Simulation summary

SrBi3 (Pm-3m) by r2SCAN+rVV10 → 450 nm reflectance 72 %, 550 nm reflectance 74 %, 633 nm reflectance 78 %, 650 nm reflectance 78 %
Ca2InGa2 (No. 65) by r²SCAN → 450 nm reflectance 51 %, 550 nm reflectance 64 %, 633 nm reflectance 62 %, 650 nm reflectance 62 %
VCrMn2 (No. 225) by r²SCAN → 450 nm reflectance 49 %, 550 nm reflectance 51 %, 633 nm reflectance 51 %, 650 nm reflectance 51 %
BaSr2In9 (No. 166) by r²SCAN → 450 nm reflectance 67 %, 550 nm reflectance 71 %, 633 nm reflectance 72 %, 650 nm reflectance 72 %
SrAgIn6 (P4/mmm) by r²SCAN → 450 nm reflectance 69 %, 550 nm reflectance 64 %, 633 nm reflectance 65 %, 650 nm reflectance 65 %
Ca6Au5Sb (No. 71) by r²SCAN → 450 nm reflectance 41 %, 550 nm reflectance 58 %, 633 nm reflectance 55 %, 650 nm reflectance 55 %
CaAuIn (No. 187) by r²SCAN → 450 nm reflectance 56 %, 550 nm reflectance 54 %, 633 nm reflectance 72 %, 650 nm reflectance 75 %
Ba3Pt2Ag2Zn4 (No. 164) by r²SCAN → 450 nm reflectance 48 %, 550 nm reflectance 57 %, 633 nm reflectance 56 %, 650 nm reflectance 56 %
V5Co (Cmmm) by r²SCAN → 450 nm reflectance 54 %, 550 nm reflectance 58 %, 633 nm reflectance 61 %, 650 nm reflectance 62 %
YPd5P2 (No. 71) by r²SCAN → 450 nm reflectance 41 %, 550 nm reflectance 47 %, 633 nm reflectance 53 %, 650 nm reflectance 54 %
Mg6Ga5 (C2/m) by r²SCAN → 450 nm reflectance 80 %, 550 nm reflectance 79 %, 633 nm reflectance 77 %, 650 nm reflectance 77 %
ScVSi (No. 129) by r²SCAN → 450 nm reflectance 56 %, 550 nm reflectance 52 %, 633 nm reflectance 52 %, 650 nm reflectance 52 %
TiNb6V (Cmmm) by r²SCAN → 450 nm reflectance 53 %, 550 nm reflectance 55 %, 633 nm reflectance 58 %, 650 nm reflectance 59 %
LaIrP (No. 198) by r²SCAN → 450 nm reflectance 46 %, 550 nm reflectance 53 %, 633 nm reflectance 53 %, 650 nm reflectance 53 %
MnAu6Ge (No. 139) by r²SCAN → 450 nm reflectance 54 %, 550 nm reflectance 55 %, 633 nm reflectance 63 %, 650 nm reflectance 64 %
Ca4Al3Ge (Pmm2) by r²SCAN → 450 nm reflectance 44 %, 550 nm reflectance 45 %, 633 nm reflectance 56 %, 650 nm reflectance 55 %